| Compound | Case | Functional | Remark | Result |
|---|---|---|---|---|
| the reaction Al(dmap)Cl* → AlCl* + dmap* on Al/Cu-terminated η2-CuAl(001) (axes b < c < a) | dmap: 1-dimethylamino-2-propoxide | rev-vdW-DF2 | this method missed its lab check; DFT didn't follow the whole path | reaction barrier measured from the adsorbed reactant 1.34 eV |
| non-crystalline In–Ga–Zn oxide with [In]:[Ga]:[Zn] = 3:1:1 | O atom (bonded to 1 In, 1 Ga and 2 Zn at 1.87 to 2.27 Å), pristine, quenched model 5 | r2SCAN | such values missed their lab check; a learned potential made the glass | ¹⁷O quadrupolar coupling constant C_Q 2.51 MHz; asymmetry parameter η of the electric field gradient tensor 0.33 |